compound	space group	method	result
DyZnPO	R-3m, rhombohedral	MACE-MPA-0 (machine-learned potential)	E_f -2.0 eV/atom
silver aluminium telluride	R3m, rhombohedral	rSCAN	N(E) within ~0.2 eV of EF 0.118 states/eV per atom